DFT results

| crystal | symmetry | method | result |
|---|---|---|---|
| hexagonal Al₂Pt₃Mg₃ | #193 | r²SCAN | V/N 16 Å³/atom |
| orthorhombic Ga₂AgYb | #62 | r²SCAN | Drude plasma frequency 3.03 eV; root mean square (RMS) electron velocity on the Fermi surface 3.29 ×10⁵ m/s; electrical resistivity times electron MFP 19.0 ×10⁻¹⁶ Ω m²; ω_p,min 2.29 eV; largest intraband plasma frequency 3.94 eV; ρλ product along the best axis 11.1 ×10⁻¹⁶ Ω m² |
| trigonal MoInO₄ | #164 | r2SCAN+U | number of electrons in occupied 5s states per In atom 1.2; occupied In 5s band centre relative to the VBM -1.90 eV; number of electrons in occupied 5p states per In atom 0.5; occupied In 5p band centre relative to the VBM -4.21 eV; number of electrons in occupied 4d states per Mo atom 3.4; occupied Mo 4d band centre relative to the VBM -4.45 eV |
| rhombohedral Sn₂Cu₉Sc | #166 | r²SCAN | real part of the dielectric constant at a wavelength of 633 nm -12; absorptive part ε_2 of the complex permittivity for 633 nm light 19 |
| tetragonal CaSrF₄ | #123 | r²SCAN | effective mass of electrons in the (001) plane 0.59 m_e; effective mass of electrons along the crystallographic c axis 0.61 m_e |
| Sr2Rh4Sn3As | P-4m2 | r²SCAN | mean Sr Bader volume 18.6 Å^3; mean Rh Bader volume 22.7 Å^3; mean Sn Bader volume 21.8 Å^3; mean As Bader volume 21.1 Å^3 |
| K3MnBr5 | I4/mcm | HSE | maximum absolute local magnetic moment on Mn (atomic-sphere integration) 4.39 μB |
| monoclinic Ge₂SiO₆ | #15 | r²SCAN | germanium electric field gradient (V_zz) 3.07 ×10²¹ V/m²; germanium electric field gradient (EFG) asymmetry parameter 0.10; Ge quadrupolar coupling constant C_Q (absolute value) 14.6 MHz; position of the highest-frequency peak in the germanium NQR spectrum 2.43 MHz; silicon electric field gradient (V_zz) 1.25 ×10²¹ V/m²; silicon electric field gradient (EFG) asymmetry parameter 0.54 |
| orthorhombic PtNi₂Ge | #63 | r²SCAN | Drude plasma frequency 4.55 eV; root mean square (RMS) electron velocity on the Fermi surface 4.18 ×10⁵ m/s; electrical resistivity times electron MFP 10.3 ×10⁻¹⁶ Ω m²; ω_p,min 4.32 eV; largest intraband plasma frequency 4.81 eV; ρλ product along the best axis 9.13 ×10⁻¹⁶ Ω m² |
| hexagonal Ga₂Pd₃Sr | #191 | r²SCAN | mean Sr Bader volume 18.6 Å^3; mean Pd Bader volume 20.9 Å^3; mean Ga Bader volume 14.7 Å^3 |
| tetragonal Au₄Mg₂YCa | #123 | r²SCAN | Drude plasma frequency 6.26 eV; root mean square (RMS) electron velocity on the Fermi surface 7.75 ×10⁵ m/s; electrical resistivity times electron MFP 10.5 ×10⁻¹⁶ Ω m²; ω_p,min 6.20 eV; largest intraband plasma frequency 6.37 eV; ρλ product along the best axis 10.1 ×10⁻¹⁶ Ω m² |
| orthorhombic Al₄Zn₂La | #65 | r²SCAN | width of the energy range where the principal components of Re ε differ in sign 0.00 eV; average interband dielectric loss factor ε″ over the 800–2500 nm band 56 |